{"formula": "Y-substituted InAs (F-43m, 1.56% Y occupancy on the In site, 2.8×10²⁰ cm⁻³)", "case": "ordered array of neutral impurities with -43m local symmetry, at the pure host's r2SCAN+rVV10 lattice parameters", "xc": "r²SCAN", "remark": "not checked against measurements", "mean radius R_1 of the first coordination shell of Y [angstrom]": 2.747, "off-centre displacement of yttrium [angstrom]": 0.00, "average nearest-neighbor distance of the replaced atom in the undoped crystal [angstrom]": 2.634}